Calculated properties

With PBE, we obtain for tetragonal CaGe2F6 (#84) an energy above competing phases of 15 meV/atom.
Calculations on monoclinic La(OH)3·5H2O (#8) with r2SCAN+rVV10 yield an energy above competing phases of 28 meV/atom and a cohesive energy of 3.98 eV/atom.